Calculated properties

Calculations on a (11-20)-oriented film of CaAlSi (about 10 Å thick (on the ordered crystal's own axes), with Sr for the outermost Ca) with GGA-PBEsol yield an electronic density of states near the Fermi level (within about 0.2 eV) of 0.464 states/eV per atom.